{"formula": "reaction of Si(OH)3(OP(O)(OH)2) with H2O2 in water to form H3PO4 and Si(OH)3(OOH)", "case": "1 mol dm⁻³ in pure water, undissociated forms, no explicit solvent", "xc": "r²SCAN-D4/SMD//B3LYP-D4", "remark": "checked against only a few measurements", "Gibbs energy of reaction at 25 °C [kJ/mol]": 13.4}
{"formula": "hydroxylated wurtzite ZnO(0001) (5.6 bridging OH/nm²)", "case": "Hf atom (bonded to 4 N, and to 2 O of the surface) of intact adsorbed Hf(NMe2)4, areal coverage of 0.92 per square nanometer", "xc": "HSE06 ΔSCF on r²SCAN+rVV10 geometries", "remark": "its lab check passed, but had no case like this; the slab has an unscreened polarization field; the slab's own field lowers the top's lines by roughly 0.2 eV against the substrate's; its calibration, in a metal, may not carry over; a bond of the surface opens; less sure for a transition metal in a compound", "core-level Hf 4f7/2 binding energy (from the vacuum level of the adsorbate-free surface, calibrated to one measured line) [eV]": 18.49}
{"formula": "cubic BN (F-43m) doped with Si on 1.56% of the B sites (1.3×10²¹ cm⁻³)", "case": "neutral dopants arranged periodically, fixed undoped r2SCAN cell, without spin-orbit interaction", "xc": "TASK on r²SCAN geometries", "remark": "the same calculation in HSE06 missed its lab check", "optical effective mass (undoped host with as many electrons in rigid bands) [m_e]": 0.397, "unscreened plasma energy (undoped host with as many electrons in rigid bands) [eV]": 2.15}
{"formula": "amorphous InGaZnO4", "case": "O atom (bonded to 3 Ga; 2.86 Å from the defect) at interstitial H (charge +1; as a hydroxyl; nearest metals Ga at 2.5 Å, Ga at 2.5 Å, In at 2.8 Å, In at 2.8 Å and Ga at 3.2 Å)", "xc": "DFT (r2SCAN)", "remark": "not checked against measurements; a learned potential made the glass; includes a lasting rearrangement of the glass; without the cell's charged background, about 0.2 eV higher per unit of positive charge; with the core hole its sign may differ", "initial-state O 1s binding-energy shift (relative to its element's mean in the defect-free film) [eV]": 0.69, "initial-state O 1s binding-energy shift (relative to the same atom without the defect) [eV]": 0.64}
{"formula": "MgO (magnesium oxide)", "case": "B_Mg–Sc_Mg pair, charge +1, spin 1/2, about Cs symmetry, nucleus: O with 5 Mg at 1.97 to 2.05 Å, 2.77 Å from the atom with the most spin", "xc": "hybrid DFT (HSE06)", "principal ¹⁷O hyperfine value (smallest in size) [MHz]": -35.7, "principal ¹⁷O hyperfine value (middle in size) [MHz]": -35.7, "principal ¹⁷O hyperfine value (largest in size) [MHz]": -49.4, "core-polarization part of the isotropic ¹⁷O hyperfine coupling [MHz]": 2.93}
{"formula": "a-In–Ga–Zn–O with cation ratio In:Ga:Zn = 1:3:6", "case": "O atom (bonded to 4 Zn at 1.87 to 2.03 Å), defect-free quenched configuration #5", "xc": "r²SCAN with semicore states", "remark": "such values missed their lab check; a learned potential made the glass", "quadrupole coupling C_Q of ¹⁷O [MHz]": -2.36}
{"formula": "antiparallel bilayer of Bi2Te3 with its upper layer shifted 1/6 of the cell's long diagonal from AbCaB BaCbA stacking", "case": "sites lettered from the bottom, anions in capitals, AbCaB CbAcB is at 1/3", "xc": "r²SCAN+rVV10", "remark": "not checked against measurements", "energy relative to AbCaB CbAcB stacking [meV per unit cell]": 87.74, "interlayer spacing between the facing atomic planes [Å]": 3.651, "electrostatic potential step (vacuum above minus below) [mV]": 6.4}
{"formula": "layered hexagonal AlN alloyed with Ca and Ti (8.33% and 8.33% of the cation sublattice, respectively), flat layers imposed", "case": "in-plane lattice fixed to that of wurtzite (0001) at -1% biaxial strain, one Al40Ca4Ti4N48 special quasirandom structure", "xc": "DFT (LDA)", "remark": "not checked against measurements", "lattice constant a [Å]": 3.131, "lattice constant c [Å]": 4.460}